Calculated properties

[r2SCAN] O_i at the asymmetric Σ27 GB of fcc Cu, (1 -4 1)/(-11 -4 5), θ = 35.4°, site ranked 12 of 91 by stability with a machine-learned interatomic potential (1 = most stable), 1.23 solute atoms/nm² (remark: the solute changed the boundary's structure): minimum O–Cu separation = 1.95 angstrom, Bader charge q_B of the O impurity = -1.10 e, Voronoi volume of the O solute = 9.8 Å^3